{"compound": "zincblende SnC", "method": "GGA-PBE", "ρ [g/cm³]": 6.593, "average distance from each atom to its closest neighbor [angstrom]": 2.203, "unit-cell parameter a [angstrom]": 5.088, "avg. NN distance at the Sn site (4 neighbors) [angstrom]": 2.203}